Computed values

Li2Lu2Pd2SnSi (R3m) by r2SCAN → ΔEf -0.77 eV atom⁻¹
Bi2Sn2Ca (R-3m, rhombohedral), -2% biaxial strain parallel to (10-10) by LDA → density of states N(E) averaged over approximately EF ± 0.2 eV 0.088 states/eV per atom, elastic strain energy 5.577 meV atom⁻¹, avg. in-plane stress (+ = tension) -1.516 GPa
half-Heusler CoVGe by rMS-RPBEl → calculated lowest direct bandgap 1.528 eV
NbRh3 (P63/mmc) by WC (remark: doubtful: it includes the strain energy of another functional's geometry) → ΔEf -0.55 eV atom⁻¹
C20H17N3O3 (P1, triclinic), under 4 GPa by rVV10 (remark: doubtful: the cell isn't fully relaxed) → average electron effective mass 5.46 mₑ
SnNi6Sc4Ge3 (Pm, monoclinic) by r2SCAN → shortest Sc–X distance (X in the first shell) 2.477 angstrom, longest Sc–neighbour distance in the first coordination sphere 3.126 angstrom
AuFeAs4 (P2/m, monoclinic) by SevenNet-l3i5 (machine-learned potential) (remark: doubtful: it relaxed to a cell whose proportions differ from the given one's by over 8%) → ΔEf -0.14 eV atom⁻¹
NiMo8 (I4/mmm, tetragonal) by HSE06 → density of states N(E) averaged over approximately EF ± 0.2 eV 0.594 states/eV per atom